First-principles data

Within PBEsol+SOC, Fe7Co2 (space group P-3m1) (+1.5% biaxial strain in the (0001) plane) is found to have a total magnetic moment per atom of 2.31 μB per atom. AgCo2Mg6 (space group #164) was studied in LDA, where its total magnetic moment per atom equals 0.08 μB per atom. Within rMS-RPBEl, Br5MnMo (space group #15) is found to have a total magnetic moment per atom of 0.29 μB per atom. Within HSE06, As4BaFe2O14 (space group #15) (remark: not the ground state) is found to have a total magnetic moment per atom of 0.48 μB per atom.